Computed values

We ran DFT (r2SCAN) on monoclinic barium germanate (space group P21) and found that its ΔHf is -2.48 eV per atom.
When the orthorhombic LiSr2TaO5 (110) surface (space group Imma) is calculated with DFT (r2SCAN), the specific surface energy is 1.03 J m⁻².
We ran hybrid DFT (HSE06) on tetragonal Nd3Si6N11 (space group P-421m) (remark: 4f levels left out) and found that its computed energy band gap is 2.97 eV.
When orthorhombic bismuth(III) oxide (space group Pbcn) (temperature: 300) is calculated with DFT (r2SCAN), the κL,c(300 K) from DFT (r2SCAN) + phonon BTE is 2.98 W m⁻¹ K⁻¹.
When monoclinic LiSr2Mg2GaN4 (space group C2/m) is calculated with DFT (r2SCAN), the magnetic moment is 0.00 μ_B/atom.
When rhombohedral ZnSnBrF3 (space group R3m) is calculated with optB86b-vdW, the crystal density is 3.60 g/cc and the E_compound − E_competing phases is 83 meV atom⁻¹.
We ran DFT (r2SCAN) on the orthorhombic TaMoS4 (100) surface (space group Pmma) and found that its ionization potential (IP) is 6.24 eV.
We ran DFT (r2SCAN) on rhombohedral Ge5O(AsO4)6 (space group R-3) and found that its magnetic moment is 0.00 μ_B/atom.
We ran r2SCAN+rVV10 on BiRhS (space group P213) and found that its K0 is 125 GPa.
When monoclinic LiAgCuMg4In2AlS10 (space group P21) is calculated with hybrid DFT (HSE06), the computed smallest direct gap is 2.53 eV and the bandgap calculated with spin–orbit coupling (SOC) is 2.52 eV.
We ran DFT (r2SCAN) on trigonal InGa2F9 (space group P-3c1) and found that its magnetic moment is 0.00 μ_B/atom.
We ran r2SCAN+U, at the ground state's structure on Sr-åkermanite (strontium magnesium disilicate) (space group P-421m) and found that its Ce(III) 5d level depth below EC (est.) is 0.73 eV.
When hexagonal LiReN2 (space group P63/mmc) is calculated with DFT (r2SCAN), the computed energy band gap is 0.37 eV.
In experiments on Al2SiO5 (phase not stated), the formation enthalpy is -619.5 kcal/mol (298 K). We ran hybrid DFT (HSE06) on monoclinic Al2SiO5 (space group C2/c) and found that its ΔHf is -2.98 eV per atom.
When the tetragonal TiMo2P (101) surface (space group I-42m) is calculated with DFT (r2SCAN), the specific surface energy is 2.32 J m⁻².
When trigonal Ti2CSe2 (space group P-3m1) is calculated with DFT (r2SCAN), the ΔHf is -1.06 eV per atom.
We ran r2SCAN+rVV10 on the rhombohedral Tl4ZrTe4 (11-20) surface (space group R-3) and found that its ionization potential (IP) is 4.22 eV.
When Ta2Ag2Al2C (space group R-3m) is calculated with DFT (r2SCAN), the atomic volume is 15.5 Å³ per atom.
When orthorhombic RbY2AgSe4 (space group Cmcm) is calculated with r2SCAN+rVV10, the K0 is 48 GPa.
When the (100) surface of ScTa3C3 (space group I4132) is calculated with DFT (PBEsol), the specific surface energy is 2.28 J m⁻².
When trigonal In3Se3S (space group P-3m1) is calculated with r2SCAN+rVV10, the atomic volume is 27.5 Å³ per atom.
When WSi7Se8S7F (space group P1) is calculated with r2SCAN+rVV10, the atomic volume is 24.4 Å³ per atom.
We ran DFT (PBEsol) on cubic Ru10Ir17 (space group F-43m) and found that its magnetic moment is 0.00 μ_B/atom.
As measured, La (Fm-3m) has a bulk modulus of 24.8 GPa (fcc). When fcc La (space group Fm-3m) is calculated with r2SCAN+rVV10, the K0 is 24 GPa.